Compound; Space group; Theory; net spin moment [Bohr magnetons per atom]
Ti3Mn2Fe; P4/mmm; r²SCAN; 0.34
RhCoNaF6; P312; r²SCAN+U; 0.33
PtU2C2; I4/mmm; r²SCAN; 0.65
Li4CrF6; P21/c; r²SCAN+U; 0.00
PdMnRb2Br6; Fm-3m; r²SCAN+U+rVV10; 0.30
La3NiAg; C2/m; r²SCAN; 0.17
CaCo3P4O14; P21/c; r²SCAN+U; 0.00
NaScNp2O8; Cmmm; r²SCAN; 0.00
Pa3LiNa4Se8; R-3m; r²SCAN+rVV10; 0.25
Al2PdBa2; R-3m; r²SCAN; 0.00
Mn11HfB; P1; r²SCAN; 0.26
MoK3F8; C2/c; r²SCAN+U; 0.08
RhNaKCl6; P312; r²SCAN+rVV10; 0.00
Np2PaRb3Te6; C2/m; r²SCAN+rVV10; 0.83
W2PuNaO8; I-4; r²SCAN; 0.42
C20H12N4NiS8; P-1; r²SCAN+rVV10; 0.00
Ni9Sr2Ge; Cmmm; r²SCAN; 0.24
TaFeBa4O8; Cmmm; r²SCAN+U; 0.00
IrK2Cl4F2; I4/mmm; r²SCAN; 0.00
VCoRbF6; C2/c; r²SCAN+U; 0.11
MnGeO; Imm2; r²SCAN; 0.00
CrMo2Ge; P42/mmc; r²SCAN; 0.00
ZrScGe; P-62m; r²SCAN; 0.00
Y5PtIn4; P4/mmm; r²SCAN; 0.02
Ga4Ag4Sr3; Immm; r²SCAN; 0.00
Mn12Sc2Si7; P-6; r²SCAN; 0.04
Au6AgV; P4/mmm; r²SCAN; 0.00
Fe2ZrYGe2C; Cm; r²SCAN; 0.00
KCe2AgSe4; Cmcm; r²SCAN+rVV10; 0.00
NpTe; Pm-3m; r²SCAN+rVV10; 2.46
Ce2I3Br2; C2/m; r²SCAN+U; 0.43
Ni17Sc2C3; R-3m; r²SCAN; 0.00